DFT results

| Crystal | Space group | System | Theory | Calculated direct gap Eg,dir [eV] |
|---|---|---|---|---|
| Cd3STe2 | Imm2 | (001) in-plane biaxial strain of -3% | DFT-HSE06 | 1.066 |